Within PBEsol, VMgSbO$_{6}$ in Cm, no. 8 is found to have a mean distance from V to its 5 nearest neighbours of 1.861 Å and a mean distance from Sb to its 5 nearest neighbours of 1.954 Å.